1. a-GaZnO (Ga:Zn = 5:1), Ga atom (bonded to 4 O; to 5 O without the defect; 3.69 Å from the defect) at an O vacancy with one H 3.9 Å away (charge +1; as H on metal; the missing O was bonded to 3 Ga; the metals nearest to the vacant site are Ga at 1.8 Å, Ga at 2.1 Å, Ga at 2.4 Å, Ga at 2.9 Å and Ga at 3.2 Å): r2SCAN meta-GGA (remark: such values missed their lab check; a learned potential made the glass) NQCC C_Q for Ga-71 -20.6 MHz, η$_{Q}$ 0.84
2. a-InGaO (In:Ga = 1:5), Ga atom (neighbours O at 1.93, 1.97, 1.98 and 2.00 Å; H at 1.62 Å; nearest metal Ga at 2.99 Å; 1.62 Å from the defect) at an O vacancy with one H 3.2 Å away (charge -1; as H on metal; the missing O was bonded to 3 Ga; the metals nearest to the vacant site are Ga at 1.6 Å, In at 1.8 Å, Ga at 2.1 Å, Ga at 3.1 Å and Ga at 3.4 Å): r2SCAN meta-GGA (remark: such values missed their lab check; a learned potential made the glass; metals trap two of the electrons, and in HSE06 such forms are almost never as stable as charge +1) NQCC C_Q for Ga-71 -8.5 MHz, η$_{Q}$ 0.37
3. amorphous Ga2O3, Ga atom (with a share of the trapped electrons; neighbours O at 1.83, 1.92 and 1.96 Å; nearest metal Ga at 2.51 Å; 1.61 Å from the defect) at an O vacancy (charge 0; the missing O was bonded to 3 Ga; nearest metals Ga at 1.6 Å, Ga at 1.6 Å, Ga at 2.7 Å, Ga at 3.1 Å and Ga at 3.6 Å): LAK on r2SCAN geometries (remark: such values missed their lab check; a learned potential made the glass) NQCC C_Q for Ga-71 -29.0 MHz, η$_{Q}$ 0.42